Simulation summary

According to r2SCAN, AlBaPd (space group Pbcm) has an average volume per atom of 25.1 Å^3/atom. At the PBEsol level, La3Be2Ga3WO14 (space group P321) shows an average volume per atom of 12.2 Å^3/atom.